Simulation summary

[r²SCAN+rVV10] AgCdGaTe3 (space group Cm): compression modulus = 46 GPa
[DFT-r2SCAN] ZnAl (space group No. 166), (101̄1) surface: vacuum work function = 4.3 eV
[DFT-r2SCAN] Mg₄NiSn (space group No. 71): ΔEf = -0.2 eV per atom
[DFT-PBEsol] Tb16AlP15 (space group Im-3m): mass density = 7.04 g cm⁻³, energy relative to the most stable decomposition products = 47 meV/atom, density of states at the Fermi level = 0.44 per eV per atom
[revTPSS] Ta5Ga2Si (space group I4/mcm): mass density = 13.83 g cm⁻³, density of states at the Fermi level = 0.42 per eV per atom
[DFT-r2SCAN] LaMoO₅ (space group No. 14): elastic shear modulus = 18 GPa, Young's modulus E = 49 GPa
[r²SCAN+rVV10] Li2TcI6 (space group R-3): conduction-band effective mass = 3.57 m₀
[PET-MAD, by classical dynamics at 300 K] Cs2Mg3SnP4 (space group Ibam), temperature: 1200: linear thermal expansion coefficient at 300 K from molecular dynamics with a universal interatomic potential = 22.9 ppm/°C
[the study of adsorption in HSE06 (starting from r²SCAN's structures)] LiAg₇ (space group No. 123), (112) surface: COOH adsorption energy (HSE06) = -0.63 eV, HCOO adsorption energy (HSE06) = -1.91 eV, HSE06 adsorption energy difference (COOH minus HCOO) = 1.275 eV
[r²SCAN+rVV10] sulvanite-type copper tantalum sulfide: elastic shear modulus = 28 GPa, Young's modulus E = 70 GPa
[DFT-r2SCAN] CoNb₄S₈ (space group No. 194): compression modulus = 77 GPa
[r²SCAN+rVV10] NpSe₃ (space group No. 11): mass density = 7.26 g cm⁻³, energy relative to the most stable decomposition products = 14 meV/atom, energy of cohesion = 4.49 eV per atom, density of states at the Fermi level = 0.10 per eV per atom